{"formula": "Al2NCl", "sg": "P3m1", "xc": "rVV10", "mass density [g/cm3]": 2.295, "average nearest-neighbor distance [Å]": 2.178, "a [Å]": 3.167, "lattice parameter c [Å]": 34.46, "average distance from the Al site to its 3 nearest neighbors [Å]": 2.178}
{"formula": "PtCu5", "sg": "P2/m", "xc": "PBE", "mass density [g/cm3]": 11.15, "average nearest-neighbor distance [Å]": 2.556, "a [Å]": 4.438, "unit-cell parameter b [Å]": 2.714, "lattice parameter c [Å]": 6.345, "conventional unit cell angle β [°]": 92.33}
{"formula": "HfZrTi2O8", "sg": "I-4m2", "xc": "PBEsol", "mass density [g/cm3]": 5.636, "average nearest-neighbor distance [Å]": 1.847, "a [Å]": 6.770, "lattice parameter c [Å]": 6.344, "average distance from the Ti site to its 4 nearest neighbors [Å]": 1.796}
{"formula": "ZnSnO3", "sg": "R3m", "xc": "PBE+D3(BJ)", "mass density [g/cm3]": 6.378, "average nearest-neighbor distance [Å]": 2.049, "a [Å]": 3.414, "lattice parameter c [Å]": 17.96, "average distance from the Sn site to its 6 nearest neighbors [Å]": 2.160}
{"formula": "Heusler Ni2VSn", "experimental value": "a = 6.04 Å (L2_1)", "xc": "PBEsol", "mass density [g/cm3]": 8.997, "average nearest-neighbor distance [Å]": 2.582, "a [Å]": 5.962, "average distance from the V site to its 8 nearest neighbors [Å]": 2.582}
{"formula": "Li2FeTe2", "sg": "P-4m2", "case": "spins alternating (110) planes", "xc": "PBE", "mass density [g/cm3]": 4.251, "average nearest-neighbor distance [Å]": 2.710}
{"formula": "Mo3InSe3", "sg": "P63/m", "experimental value": "a = 8.881 Å", "xc": "LDA", "mass density [g/cm3]": 7.393, "average nearest-neighbor distance [Å]": 2.672, "a [Å]": 8.630, "lattice parameter c [Å]": 4.455, "average distance from the Se site to its 4 nearest neighbors [Å]": 2.625}
{"formula": "CrBr2", "sg": "P4_2/mnm", "case": "at 3 GPa", "experimental value": "CrBr2 (monoclinic, C2/m) at ambient pressure: density = 4.236 g/cm³ (298 K)", "xc": "rVV10", "mass density [g/cm3]": 4.757, "average nearest-neighbor distance [Å]": 2.588, "minimum distance from Cr to any other atom [Å]": 2.588}
{"formula": "rhombohedral NiF3", "sg": "R-3c", "xc": "r²SCAN", "mass density [g/cm3]": 4.535, "average nearest-neighbor distance [Å]": 1.860, "a [Å]": 4.770, "lattice parameter c [Å]": 12.90, "average distance from the Ni site to its 6 nearest neighbors [Å]": 1.860}
{"formula": "RbCs3BrICl2", "sg": "P4/mmm", "xc": "PBEsol", "mass density [g/cm3]": 3.490, "average nearest-neighbor distance [Å]": 3.523, "a [Å]": 7.172, "lattice parameter c [Å]": 7.047, "average distance from the Rb site to its 6 nearest neighbors [Å]": 3.565}
{"formula": "CuZn6O7", "sg": "Imm2", "xc": "PBE", "mass density [g/cm3]": 5.463, "average nearest-neighbor distance [Å]": 1.991, "a [Å]": 3.270, "unit-cell parameter b [Å]": 22.90, "lattice parameter c [Å]": 4.609, "average distance from the Cu site to its 4 nearest neighbors [Å]": 1.998}
{"formula": "Hf2VWMn4", "sg": "R-3m", "xc": "PBEsol", "mass density [g/cm3]": 12.42, "average nearest-neighbor distance [Å]": 2.584, "a [Å]": 4.250, "lattice parameter c [Å]": 20.81, "average distance from the Hf site to its 14 nearest neighbors [Å]": 2.775}
{"formula": "HfSi5C6", "sg": "P3m1", "xc": "PBEsol", "mass density [g/cm3]": 4.845, "average nearest-neighbor distance [Å]": 1.911, "a [Å]": 3.140, "lattice parameter c [Å]": 15.70, "average distance from the Hf site to its 4 nearest neighbors [Å]": 2.099}
{"formula": "Zn3Bi2S2Cl8", "sg": "C2/m", "xc": "PBE+D3(BJ)", "mass density [g/cm3]": 4.490, "average nearest-neighbor distance [Å]": 2.551, "a [Å]": 12.40, "unit-cell parameter b [Å]": 7.219, "lattice parameter c [Å]": 8.992, "conventional unit cell angle β [°]": 117.9}
{"formula": "MgZnSe2", "sg": "R3m", "xc": "PBEsol", "mass density [g/cm3]": 4.243, "average nearest-neighbor distance [Å]": 2.473, "a [Å]": 4.083, "lattice parameter c [Å]": 20.14, "average distance from the Se site to its 4 nearest neighbors [Å]": 2.507}
{"formula": "SnZnSe2", "sg": "P-6m2", "xc": "r²SCAN+rVV10", "mass density [g/cm3]": 4.673, "average nearest-neighbor distance [Å]": 2.544, "a [Å]": 3.969, "lattice parameter c [Å]": 17.82, "average distance from the Se site to its 3 nearest neighbors [Å]": 2.544}
{"formula": "CdInS2Cl", "sg": "P2/m", "xc": "LDA", "mass density [g/cm3]": 4.807, "average nearest-neighbor distance [Å]": 2.533, "a [Å]": 4.046, "unit-cell parameter b [Å]": 3.665, "lattice parameter c [Å]": 7.764, "conventional unit cell angle β [°]": 101.3}
{"formula": "cubic CsPbBr3", "sg": "Pm-3m", "case": "+1.5% biaxial strain in the (001) plane", "experimental value": "unstrained CsPbBr3 (orthorhombic, Pnma): density = 4.87 g/cm³ (300 K)", "xc": "LDA", "mass density [g/cm3]": 4.840, "average nearest-neighbor distance [Å]": 3.151, "shortest center-to-vertex distance in the Cs coordination polyhedron [Å]": 4.116, "largest Cs–ligand distance in the first coordination shell [Å]": 4.153, "εzz (z normal to the (001) plane) [%]": -0.328}
{"formula": "Pb2SnTiO6", "sg": "R3m", "xc": "PBEsol", "mass density [g/cm3]": 8.670, "average nearest-neighbor distance [Å]": 2.070, "a [Å]": 5.667, "lattice parameter c [Å]": 13.99, "minimum distance from Pb to any other atom [Å]": 2.458}
{"formula": "YInN2", "sg": "P4/mmm", "xc": "PBE", "mass density [g/cm3]": 6.853, "average nearest-neighbor distance [Å]": 2.412, "a [Å]": 3.411, "lattice parameter c [Å]": 4.825, "average distance from the In site to its 6 nearest neighbors [Å]": 2.412}
{"formula": "RuOS", "sg": "Cmmm", "xc": "PBE", "mass density [g/cm3]": 5.978, "average nearest-neighbor distance [Å]": 2.105, "a [Å]": 6.351, "unit-cell parameter b [Å]": 7.804, "lattice parameter c [Å]": 3.343, "mean distance between the Ru site and its first-shell neighbors [Å]": 2.030}
{"formula": "HfSiGe2", "sg": "P3m1", "xc": "PBEsol", "mass density [g/cm3]": 6.050, "average nearest-neighbor distance [Å]": 2.484, "a [Å]": 3.981, "lattice parameter c [Å]": 21.11, "average distance from the Hf site to its 4 nearest neighbors [Å]": 2.605}
{"formula": "MgZn3O4", "sg": "P4/mmm", "xc": "PBEsol", "mass density [g/cm3]": 6.135, "average nearest-neighbor distance [Å]": 2.120, "a [Å]": 3.010, "lattice parameter c [Å]": 8.498, "average distance from the Mg site to its 6 nearest neighbors [Å]": 2.123}
{"formula": "Ba3Ca3InBiO2", "sg": "P-4m2", "xc": "r²SCAN", "mass density [g/cm3]": 5.254, "average nearest-neighbor distance [Å]": 2.741, "a [Å]": 5.214, "lattice parameter c [Å]": 10.32, "average distance from the In site to its 12 nearest neighbors [Å]": 3.674}
{"formula": "SrCaMoO4", "sg": "I4mm", "xc": "PBE", "mass density [g/cm3]": 4.950, "average nearest-neighbor distance [Å]": 2.104, "a [Å]": 3.895, "lattice parameter c [Å]": 12.72, "average distance from the Mo site to its 6 nearest neighbors [Å]": 2.006}
{"formula": "rock-salt BaTe", "sg": "Fm-3m", "case": "+1.2% uniaxial strain along [001]", "experimental value": "unstrained BaTe (Fm-3m): density = 5.13 g/cm³ (298 K)", "xc": "PBE", "mass density [g/cm3]": 4.895, "average nearest-neighbor distance [Å]": 3.539, "shortest center-to-vertex distance in the Ba coordination polyhedron [Å]": 3.539, "largest Ba–ligand distance in the first coordination shell [Å]": 3.587, "mean ε_trans [%]": -0.143}
{"formula": "BaSrZnO3", "sg": "Imm2", "xc": "PBEsol", "mass density [g/cm3]": 5.780, "average nearest-neighbor distance [Å]": 2.196, "a [Å]": 3.608, "unit-cell parameter b [Å]": 4.146, "lattice parameter c [Å]": 13.00, "average distance from the Zn site to its 4 nearest neighbors [Å]": 2.034}
{"formula": "TaNbTiN3", "sg": "P-62c", "xc": "PBEsol", "mass density [g/cm3]": 9.278, "average nearest-neighbor distance [Å]": 2.063, "a [Å]": 5.142, "lattice parameter c [Å]": 5.686}
{"formula": "MnFePtNi", "sg": "P3m1", "xc": "PBEsol", "remark": "doubtful", "mass density [g/cm3]": 12.80, "average nearest-neighbor distance [Å]": 2.439, "a [Å]": 2.592, "lattice parameter c [Å]": 8.130, "average distance from the Pt site to its 12 nearest neighbors [Å]": 2.623}
{"formula": "rock salt LuN", "case": "+1.6% biaxial strain in the (001) plane", "experimental value": "unstrained LuN (cubic, Fm-3m): density = 11.6 g/cm³ (298 K)", "xc": "PBEsol", "mass density [g/cm3]": 11.80, "average nearest-neighbor distance [Å]": 2.334, "shortest center-to-vertex distance in the N coordination polyhedron [Å]": 2.334, "largest N–ligand distance in the first coordination shell [Å]": 2.387, "εzz (z normal to the (001) plane) [%]": -0.636}
{"formula": "Ga6PAs2Sb3", "sg": "Pm", "xc": "PBEsol", "mass density [g/cm3]": 5.327, "average nearest-neighbor distance [Å]": 2.472, "a [Å]": 7.170, "unit-cell parameter b [Å]": 4.139, "lattice parameter c [Å]": 10.13, "conventional unit cell angle β [°]": 90.02}
{"formula": "HfTaGe2", "sg": "P4/mmm", "xc": "r²SCAN", "mass density [g/cm3]": 11.20, "average nearest-neighbor distance [Å]": 2.652, "a [Å]": 3.757, "lattice parameter c [Å]": 5.304, "average distance from the Ge site to its 6 nearest neighbors [Å]": 2.655}